| compound | symmetry | case | functional | computed energy gap [eV] |
|---|---|---|---|---|
| BaCu4P2 | C2/m | (110) surface, 7.6 Å thin film | hybrid DFT (HSE06) | 0.00 |